Simulation summary

the Au-In-Bi compound Au7In2Bi (Cmmm) was studied in r2SCAN meta-GGA, where its volume equals 22.3 Å³ per atom. the chromium iron germanide Cr2FeGe (Ama2) was studied in r2SCAN meta-GGA, where its nearest neighbours (Cr–Cr) equals 2.30 Å, its nearest neighbours (Cr–Fe) equals 2.39 Å and its nearest neighbours (Fe–Ge) equals 2.57 Å. the Hf-Rh-Ir compound Hf4RhIr2 (R-3m) was studied in r2SCAN meta-GGA, where its states at the Fermi level equals 0.61 per eV per atom. CuZn2Ga8 (P4/mmm) was studied in r2SCAN meta-GGA, where its electrons per atom (filled shells, Ga 4p) equals 2.1 and its band centre from the Fermi level (filled shells, Ga 4p) equals -4.37 eV. Within r2SCAN meta-GGA, Na2Cd3Si3O10 (C2/c) is found to have a mean electron mass of 0.43 electron masses. Nb2S (C2/m) was studied in r2SCAN meta-GGA, where its mean interband ε2 from 800 to 2500 nm equals 45. Within r2SCAN+rVV10, CaZnSb2 (I4/mmm) is found to have a colour CIELAB (L*) of 67, a colour CIELAB (a*) of 1, a colour CIELAB (b*) of -14 and a colour CIELAB (C*) of 14. Within r2SCAN meta-GGA, the copper iron chromium telluride CuFeCrTe4 (P4122) is found to have a states at the Fermi level per eV per atom of its element (Cu 3d) of 0.17, a states at the Fermi level per eV per atom of its element (Fe 3d) of 0.62, a states at the Fermi level per eV per atom of its element (Cr 3d) of 0.26, a states at the Fermi level per eV per atom of its element (Te 5s) of 0.019 and a states at the Fermi level per eV per atom of its element (Te 5p) of 0.43. Rb2Li2SiO4 (P-1) was studied in r2SCAN meta-GGA, where its energy of formation equals -2.39 eV per atom. Within r2SCAN meta-GGA, Sr2CuAg2 (C2/m) is found to have an elastic constant (C44) of 19.2 GPa, an elastic constant (C55) of 17.2 GPa, an elastic constant (C66) of 17.4 GPa, an elastic constant (C15) of -6.7 GPa, an elastic constant (C25) of -3.4 GPa and an elastic constant (C35) of -6.6 GPa. the potassium gadolinium phosphide K3GdP2 (Ibam) was studied in r2SCAN+rVV10, where its mean Bader basin volume (K) equals 26.2 Å³, its mean Bader basin volume (Gd) equals 20.5 Å³ and its mean Bader basin volume (P) equals 53.1 Å³. Within r2SCAN+rVV10 shifted to the HSE06 gap, Ce(SO4)2·4H2O (Fddd) is found to have a refractive index at 589 nm (along a) of 1.82, a refractive index at 589 nm (along b) of 2.09 and a refractive index at 589 nm (along c) of 1.87. In experiments on Ce(SO4)2(H2O)4 (phase not stated), the refractive index is 1.799 (single crystal, greatest principal value, orange form) and the refractive index is 1.784 (at 589 nm, greatest principal value). the V-Fe-Pt compound V2FePt3 (Cmmm) was studied in r2SCAN meta-GGA, where its states at Fermi level with spin-orbit coupling equals 0.62 per eV per atom and its cohesive energy with spin-orbit coupling equals 5.44 eV/atom. Within r2SCAN meta-GGA, ZrNb2Ge (Cmcm) is found to have a colour CIELAB (L*) of 79, a colour CIELAB (a*) of 1, a colour CIELAB (b*) of 4 and a colour CIELAB (C*) of 4. Within r2SCAN+rVV10, the cesium silver barium chloride Cs2Ag2BaCl6 (C2/m) is found to have a distance to the next valence band of 0.09 eV. the cesium zinc indium bromide CsZnIn2Br5 (I4/mcm) was studied in r2SCAN+rVV10, where its nearest neighbours (Zn–Br) equals 2.41 Å, its nearest neighbours (In–Br) equals 3.26 Å and its nearest neighbours (Cs–Br) equals 3.67 Å. Within r2SCAN meta-GGA, Tb2CuGe4O12 (P-1) is found to have an energy of formation of -2.29 eV per atom. TlP4N7 (Pmn21) was studied in r2SCAN meta-GGA, where its calculated least direct gap with spin-orbit coupling equals 3.98 eV. the Mg-Rh-In compound Mg3Rh2In2 (R-3m) was studied in r2SCAN meta-GGA, where its mean Bader basin volume (Mg) equals 6.5 Å³, its mean Bader basin volume (Rh) equals 30.6 Å³ and its mean Bader basin volume (In) equals 23.8 Å³. Within r2SCAN+rVV10, UAs2O6 (C2/m) is found to have a calculated band gap of 1.78 eV. Cs2Sc2Sb2S (I4/mmm) was studied in r2SCAN+rVV10, where its interband ε2 (0.5 eV) equals 1.3, its interband ε2 (0.75 eV) equals 2.6, its interband ε2 (1 eV) equals 3.7, its interband ε2 (1.25 eV) equals 6.9, its interband ε2 (1.5 eV) equals 6.7 and its interband ε2 (2 eV) equals 5.9. the potassium protactinium tungsten oxide K2PaWO6 (Fm-3m) was studied in r2SCAN meta-GGA, where its wavelength (dip in reflectance) equals 600 nm and its reflectance (dip in reflectance) equals 6 %. Ba4GaAs4 (P42/nmc) was studied in r2SCAN+rVV10, where its states at the Fermi level equals 0.75 per eV per atom. Within r2SCAN+rVV10, RbGeBr3 (Pna21) is found to have a bulk modulus of 14 GPa.